Crystal & Case & Method & Remark & Result \\
\hline
Ru(0001) (clean surface) & C atom (bonded to 3 H and Si; one of 2 alike) of intact adsorbed SiMe2(NMe2)2, adsorbate coverage of 0.99 per nm² & r2SCAN on r2SCAN+rVV10 geometries & the hole is probably overscreened in this small cell & QTAIM charge of C in the presence of the core hole, including the hole's charge -1.46 e; Bader electrons gained by the adsorbate upon core-hole creation (overestimates the charge transfer) 0.48 \\
bare Si(100) p(2×2) surface with tilted dimers & C atom (bonded to H and 2 C; one of 3 alike) of intact adsorbed aniline, adsorbate coverage of 0.85 per nm² & r2SCAN on r2SCAN+rVV10 geometries & - & Bader atomic charge q(C) in the electronic ground state -0.16 e; initial-state C 1s CLS range over like atoms (max − min) 0.29 eV \\